At the r2SCAN+rVV10 level, an isolated Ta adatom on strained Cu(100) (in-plane εxx = εyy = −3%) (remark: this method missed its lab check on metal adatoms; functionals disagree on its spin) shows an adsorption energy from the free atom (negative if bound) of -4.550 eV.
At the rev-vdW-DF2 level, a single Ir adatom on bare C54-TiSi2(001) (remark: the same calculation in r2SCAN+rVV10 missed its lab check on metal adatoms; the adatom is metastable, as it's lower once it enters or rearranges the surface; the thin slab distorts; the surface is metastable, as it has a lower form) shows an adsorption energy from the free atom (negative if bound) of -7.789 eV.
At the rev-vdW-DF2 level, a single hafnium atom on the TiN(111) surface capped by a full NH monolayer at the lattice sites of the next nitrogen layer (remark: the same calculation in r2SCAN+rVV10 missed its lab check on metal adatoms; the adatom is metastable, as it's lower once it enters or rearranges the surface; it has partly or wholly broken a bond of the surface; an idealized termination) shows an adsorption energy from the free atom (negative if bound) of -7.423 eV.
According to r2SCAN+rVV10, a single Al atom adsorbed on the Pt(111) surface at a biaxial tensile strain of 1.5% (remark: this method missed its lab check on metal adatoms; the slab's magnetism may be an artefact) has an adsorption energy from the free atom (negative if bound) of -5.362 eV.
According to RPBE, a single Ru atom adsorbed on the Au(111) surface at a biaxial tensile strain of 1.5% (remark: the same calculation in r2SCAN+rVV10 missed its lab check on metal adatoms) has an adsorption energy from the free atom (negative if bound) of -2.668 eV.
According to DFT (PBEsol), a single Mo adatom on Al(111) with Mn in a quarter of its top layer (remark: the same calculation in r2SCAN+rVV10 missed its lab check on metal adatoms; the adatom is metastable, as it's lower once it enters or rearranges the surface; the adatom is partly embedded, or the surface buckles under it; the added element's arrangement is assumed) has an adsorption energy from the free atom (negative if bound) of -5.899 eV.
At the rev-vdW-DF2 level, an O adatom on bare ZrN(100) (remark: not checked against measurements; the program warned about an electronic state) shows an adsorption energy from the free atom (negative if bound) of -6.410 eV.
According to DFT (PBEsol), a single Sb atom adsorbed on bare Si(100) in the p(2×2) asymmetric-dimer reconstruction (remark: not checked against measurements; the adatom is metastable, as it's lower once it enters or rearranges the surface) has an adsorption energy from the free atom (negative if bound) of -3.276 eV.
At the rev-vdW-DF2 level, a single Mn adatom on bare NiAl(110) (remark: the same calculation in r2SCAN+rVV10 missed its lab check on metal adatoms) shows an adsorption energy from the free atom (negative if bound) of -2.696 eV.
At the RPBE level, a single Co adatom on Ta(110) with Ti in a quarter of its top layer (remark: the same calculation in r2SCAN+rVV10 missed its lab check on metal adatoms; functionals disagree on its spin; the added element's arrangement is assumed) shows an adsorption energy from the free atom (negative if bound) of -4.422 eV.
According to HSE06+D3(BJ)//r2SCAN+rVV10, a Cl adatom on bare GaAs(110) (remark: not checked against measurements; the program warned about an electronic state) has an adsorption energy from the free atom (negative if bound) of -2.371 eV.
According to RPBE, an isolated Ag adatom on W(211) (remark: the same calculation in r2SCAN+rVV10 missed its lab check on metal adatoms) has an adsorption energy from the free atom (negative if bound) of -2.518 eV.
According to r2SCAN+rVV10, an isolated In adatom on Zn(0001) (remark: this method missed its lab check on metal adatoms) has an adsorption energy from the free atom (negative if bound) of -1.925 eV.
According to DFT (PBEsol), an isolated Ta atom on a single MoSe2 layer (remark: the same calculation in r2SCAN+rVV10 missed its lab check on metal adatoms; a closer site of lower spin may have been missed; the adatom is metastable, as it's lower once it enters or rearranges the surface) has an adsorption energy from the free atom (negative if bound) of -2.842 eV.
At the r2SCAN+rVV10 level, a single Ru adatom on monolayer h-BN under 1.5% of biaxial tension (remark: this method missed its lab check on metal adatoms) shows an adsorption energy from the free atom (negative if bound) of -1.026 eV.
According to RPBE, an isolated Co adatom on 2 ML of pseudomorphic Re on Ru(0001) (remark: the same calculation in r2SCAN+rVV10 missed its lab check on metal adatoms; the added element's arrangement is assumed) has an adsorption energy from the free atom (negative if bound) of -3.663 eV.
At the r2SCAN+rVV10 level, a single Ga adatom on bare InP(110) (remark: this method missed its lab check on metal adatoms) shows an adsorption energy from the free atom (negative if bound) of -2.081 eV.
According to HSE06+D3(BJ)//r2SCAN+rVV10, a single H adatom on bare InAs(110) (remark: not checked against measurements) has an adsorption energy from the free atom (negative if bound) of -1.715 eV.
At the r2SCAN+rVV10 level, a single Cu adatom on Ag(111) under 1.5% of biaxial compression (remark: this method missed its lab check on metal adatoms) shows an adsorption energy from the free atom (negative if bound) of -2.679 eV.
At the rev-vdW-DF2 level, a single Mn adatom on bare MgO(100) (remark: the same calculation in r2SCAN+rVV10 missed its lab check on metal adatoms) shows an adsorption energy from the free atom (negative if bound) of -0.864 eV.
According to r2SCAN+rVV10, a single Co adatom on 1 ML pseudomorphic Ru/Ir(111) (remark: this method missed its lab check on metal adatoms; the added element's arrangement is assumed) has an adsorption energy from the free atom (negative if bound) of -4.336 eV.
According to DFT (PBEsol), an isolated F adatom on Mo(211) (remark: not checked against measurements) has an adsorption energy from the free atom (negative if bound) of -5.993 eV.
According to RPBE, a single Al adatom on Rh(110) (remark: the same calculation in r2SCAN+rVV10 missed its lab check on metal adatoms) has an adsorption energy from the free atom (negative if bound) of -4.704 eV.
At the r2SCAN+rVV10 level, a single Ti atom adsorbed on the pristine β-Mo2N(001) surface (remark: this method missed its lab check on metal adatoms; the slab's magnetism may be an artefact) shows an adsorption energy from the free atom (negative if bound) of -4.228 eV.
According to HSE06+D3(BJ)//r2SCAN+rVV10, one Au adatom on monolayer MoS2 stretched biaxially by 1.5% (remark: the same calculation in r2SCAN+rVV10 missed its lab check on metal adatoms) has an adsorption energy from the free atom (negative if bound) of -0.948 eV.
According to HSE06+D3(BJ)//r2SCAN+rVV10, one Ag adatom on monolayer WSe2 stretched biaxially by 1.5% (remark: the same calculation in r2SCAN+rVV10 missed its lab check on metal adatoms) has an adsorption energy from the free atom (negative if bound) of -0.755 eV.
At the DFT (PBEsol) level, a single In atom adsorbed on bare Ge(100) in the p(2×2) asymmetric-dimer reconstruction (remark: the same calculation in r2SCAN+rVV10 missed its lab check on metal adatoms) shows an adsorption energy from the free atom (negative if bound) of -2.581 eV.
According to RPBE, an isolated Pt adatom on Ni(100) (remark: the same calculation in r2SCAN+rVV10 missed its lab check on metal adatoms) has an adsorption energy from the free atom (negative if bound) of -4.711 eV.
At the RPBE level, a lone S adatom on the bare (001) facet of tetragonal W2N (isotypic with β-Mo2N) (remark: not checked against measurements; the surface is metastable, as it has a lower form) shows an adsorption energy from the free atom (negative if bound) of -5.407 eV.
At the r2SCAN+rVV10 level, one Nb adatom on a bare (010)-oriented NiSi surface (Pnma cell with its shortest axis along b) (remark: this method missed its lab check on metal adatoms; the adatom is only metastable, as it can enter the surface; the thin slab distorts; the surface is metastable, as it has a lower form) shows an adsorption energy from the free atom (negative if bound) of -6.540 eV.
According to DFT (PBEsol), an isolated Na adatom on Ti(0001) (remark: the same calculation in r2SCAN+rVV10 missed its lab check on metal adatoms; the program warned about an electronic state) has an adsorption energy from the free atom (negative if bound) of -2.086 eV.
According to DFT (PBEsol), a single Sn adatom on diamond(111), with one H on each top C atom (remark: the same calculation in r2SCAN+rVV10 missed its lab check on metal adatoms) has an adsorption energy from the free atom (negative if bound) of -0.401 eV.